Simulation summary

We ran HSE06 on r2SCAN+rVV10 geometries on rock salt GaN with Zn on 12.5% of the cation sites and Mo on 4.17% of the cation sites (stress-free, one quasi-random Ga40Zn6Mo2N48 cell) (remark: not checked against measurements) and found that its VBM relative to wurtzite, aligned at the anions is -0.41 eV and its E_CBM − E_CBM(wurtzite), aligned at the anions is -0.01 eV. When zinc blende GaN with Lu on 25% of the cation sites (stress-free, one quasi-random Ga36Lu12N48 cell) is calculated with HSE06 on r2SCAN+rVV10 geometries (remark: not checked against measurements), the VBM relative to wurtzite, aligned at the anions is -0.12 eV and the E_CBM − E_CBM(wurtzite), aligned at the anions is -0.17 eV. We ran HSE06 on r2SCAN+rVV10 geometries on cubic rocksalt (B1) GaN with magnesium and silicon substituting 4.17% and 4.17% of the cations, respectively (no applied stress, one SQS realization with cell contents Ga44Mg2Si2N48) (remark: not checked against measurements) and found that its VBM relative to wurtzite, aligned at the anions is 0.12 eV and its E_CBM − E_CBM(wurtzite), aligned at the anions is -1.20 eV. When rock salt AlN with Hf on 8.33% of the cation sites and C on 8.33% of the anion sites (stress-free, one quasi-random Al44Hf4C4N44 cell) is calculated with HSE06 on r2SCAN+rVV10 geometries (remark: not checked against measurements), the VBM relative to wurtzite, aligned at the anions is 0.65 eV and the E_CBM − E_CBM(wurtzite), aligned at the anions is -0.17 eV. We ran HSE06 on r2SCAN+rVV10 geometries on Be-doped zincblende Al0.75Sc0.25N (6.25% cation substitution) with charge-compensating vacancies on 2.08% of the N sites (no applied stress, one SQS realization with cell contents Al33Sc12Be3N47) (remark: not checked against measurements) and found that its VBM relative to wurtzite, aligned at the anions is 0.00 eV and its E_CBM − E_CBM(wurtzite), aligned at the anions is -0.93 eV. We ran HSE06 on r2SCAN+rVV10 geometries on AlN:B (20.8 cat%), layered hexagonal structure with the layers fixed flat (no applied stress, one SQS realization with cell contents Al38B10N48) (remark: not checked against measurements) and found that its VBM relative to wurtzite, aligned at the anions is 0.98 eV and its E_CBM − E_CBM(wurtzite), aligned at the anions is -0.29 eV. We ran HSE06 on r2SCAN+rVV10 geometries on layered hexagonal (held flat) Ga0.75Sc0.25N with Gd on 8.33% of the cation sites (stress-free, one quasi-random Ga32Sc12Gd4N48 cell) (remark: not checked against measurements; 4f levels left out) and found that its VBM relative to wurtzite, aligned at the anions is 0.82 eV and its E_CBM − E_CBM(wurtzite), aligned at the anions is -0.14 eV. We ran HSE06 on r2SCAN+rVV10 geometries on GaN:In (16.7 cat%), layered hexagonal structure with the layers fixed flat (no applied stress, one SQS realization with cell contents Ga40In8N48) (remark: not checked against measurements) and found that its VBM relative to wurtzite, aligned at the anions is 0.32 eV and its E_CBM − E_CBM(wurtzite), aligned at the anions is -0.01 eV. When cubic rocksalt (B1) AlN with zinc and titanium substituting 8.33% and 8.33% of the cations, respectively (no applied stress, one SQS realization with cell contents Al40Zn4Ti4N48) is calculated with HSE06 on r2SCAN+rVV10 geometries (remark: not checked against measurements), the VBM relative to wurtzite, aligned at the anions is 0.30 eV and the E_CBM − E_CBM(wurtzite), aligned at the anions is -0.23 eV. When cubic rocksalt (B1) GaN with magnesium and titanium substituting 16.7% and 16.7% of the cations, respectively (no applied stress, one SQS realization with cell contents Ga32Mg8Ti8N48) is calculated with HSE06 on r2SCAN+rVV10 geometries (remark: not checked against measurements), the VBM relative to wurtzite, aligned at the anions is -0.07 eV and the E_CBM − E_CBM(wurtzite), aligned at the anions is -0.25 eV. When Ca+Ta co-substituted AlN in the zinc blende structure (cation site fractions: Ca 16.7%, Ta 8.33%) (no applied stress, one SQS realization with cell contents Al36Ca8Ta4N48) is calculated with HSE06 on r2SCAN+rVV10 geometries (remark: not checked against measurements), the VBM relative to wurtzite, aligned at the anions is 0.43 eV and the E_CBM − E_CBM(wurtzite), aligned at the anions is -0.72 eV. When Zn-doped zincblende Al0.75Sc0.25N (18.8% cation substitution) with charge-compensating vacancies on 6.25% of the N sites (no applied stress, one SQS realization with cell contents Al27Sc12Zn9N45) is calculated with HSE06 on r2SCAN+rVV10 geometries (remark: not checked against measurements), the VBM relative to wurtzite, aligned at the anions is 0.01 eV and the E_CBM − E_CBM(wurtzite), aligned at the anions is -0.39 eV. We ran HSE06 on r2SCAN+rVV10 geometries on rock salt GaN with Sc on 50% of the cation sites (stress-free, one quasi-random Ga24Sc24N48 cell) (remark: not checked against measurements) and found that its VBM relative to wurtzite, aligned at the anions is 0.67 eV and its E_CBM − E_CBM(wurtzite), aligned at the anions is -0.67 eV. When GaN:Yb (8.33 cat%), layered hexagonal structure with the layers fixed flat (no applied stress, one SQS realization with cell contents Ga44Yb4N48) is calculated with HSE06 on r2SCAN+rVV10 geometries (remark: not checked against measurements; 4f levels left out), the VBM relative to wurtzite, aligned at the anions is 0.62 eV and the E_CBM − E_CBM(wurtzite), aligned at the anions is -0.03 eV. When h-BN-like Al0.67Sc0.33N with 6.25% Ge and 2.08% compensating vacancies on the cation sublattice, constrained to be planar (no applied stress, one SQS realization with cell contents Al28Sc16Ge3N48) is calculated with HSE06 on r2SCAN+rVV10 geometries (remark: not checked against measurements), the VBM relative to wurtzite, aligned at the anions is 0.53 eV and the E_CBM − E_CBM(wurtzite), aligned at the anions is -0.09 eV. When B3-type GaN with Sc at 66.7% cation-site occupancy (no applied stress, one SQS realization with cell contents Sc32Ga16N48) is calculated with HSE06 on r2SCAN+rVV10 geometries (remark: not checked against measurements), the VBM relative to wurtzite, aligned at the anions is -1.21 eV and the E_CBM − E_CBM(wurtzite), aligned at the anions is 0.01 eV. We ran HSE06 on r2SCAN+rVV10 geometries on Hf-doped zinc-blende AlN (18.8% of cation sites) with 6.25% compensating cation vacancies (no applied stress, one SQS realization with cell contents Al36Hf9N48) (remark: not checked against measurements) and found that its VBM relative to wurtzite, aligned at the anions is 0.31 eV and its E_CBM − E_CBM(wurtzite), aligned at the anions is -0.74 eV. We ran HSE06 on r2SCAN+rVV10 geometries on layered hexagonal (held flat) AlN with Zn on 25% of the cation sites and Si on 25% of the cation sites (stress-free, one quasi-random Al24Zn12Si12N48 cell) (remark: not checked against measurements) and found that its VBM relative to wurtzite, aligned at the anions is 0.46 eV and its E_CBM − E_CBM(wurtzite), aligned at the anions is -0.25 eV. We ran HSE06 on r2SCAN+rVV10 geometries on layered hexagonal Al0.67Sc0.33N (layers constrained to be planar) co-doped with 8.33% Mg on the cation sublattice and 8.33% O on the anion sublattice (no applied stress, one SQS realization with cell contents Al28Sc16Mg4N44O4) (remark: not checked against measurements) and found that its VBM relative to wurtzite, aligned at the anions is 1.05 eV and its E_CBM − E_CBM(wurtzite), aligned at the anions is -0.37 eV. We ran HSE06 on r2SCAN+rVV10 geometries on layered hexagonal AlN alloyed with Zn and Ta (33.3% and 16.7% of the cation sublattice, respectively), flat layers imposed (no applied stress, one SQS realization with cell contents Al24Zn16Ta8N48) (remark: not checked against measurements) and found that its VBM relative to wurtzite, aligned at the anions is -0.33 eV and its E_CBM − E_CBM(wurtzite), aligned at the anions is -0.30 eV. When B3-type Al0.75Sc0.25N with La at 4.17% cation-site occupancy (no applied stress, one SQS realization with cell contents Al34Sc12La2N48) is calculated with HSE06 on r2SCAN+rVV10 geometries (remark: not checked against measurements), the VBM relative to wurtzite, aligned at the anions is -0.01 eV and the E_CBM − E_CBM(wurtzite), aligned at the anions is -0.64 eV. We ran HSE06 on r2SCAN+rVV10 geometries on rock salt GaN with Mg on 25% of the cation sites and Ti on 25% of the cation sites (stress-free, one quasi-random Ga24Mg12Ti12N48 cell) (remark: not checked against measurements) and found that its VBM relative to wurtzite, aligned at the anions is 0.00 eV and its E_CBM − E_CBM(wurtzite), aligned at the anions is -0.44 eV. When zinc blende AlN with Sc on 41.7% of the cation sites (stress-free, one quasi-random Al28Sc20N48 cell) is calculated with HSE06 on r2SCAN+rVV10 geometries (remark: not checked against measurements), the VBM relative to wurtzite, aligned at the anions is -0.16 eV and the E_CBM − E_CBM(wurtzite), aligned at the anions is -0.80 eV. We ran HSE06 on r2SCAN+rVV10 geometries on NaCl-type AlN with In substituting 50% of the cations (no applied stress, one SQS realization with cell contents Al24In24N48) (remark: not checked against measurements) and found that its VBM relative to wurtzite, aligned at the anions is 0.49 eV and its E_CBM − E_CBM(wurtzite), aligned at the anions is 0.80 eV.